formula; symmetry; system; method; remark; formation energy [eV]
ScHf5N5; P-1; neutral Hf vacancy (site 3 of 3), 33-atom cell, from the pure elements; hybrid DFT (HSE06); doubtful: it includes the strain energy of another functional's geometry; 3.04
ZnCu6Pt; P4/mmm; neutral platinum vacancy, pure-element reservoirs, 32-atom supercell; hybrid DFT (HSE06); doubtful: it includes the strain energy of another functional's geometry; 2.04